First-principles data

According to r2SCAN, CoPt4Ni in P4/mmm (remark: without LO-TO splitting) has a highest Γ-point phonon frequency of 250 cm-1.